Calculated properties

Within strained cells' levels (r²SCAN, without spin-orbit coupling), MgSb2Te2Se2 (R-3m, rhombohedral) (temperature: 600, bands: hse06, carriers: electrons, doping: 19) is found to have an electrons' deformation potential of 4.2 eV.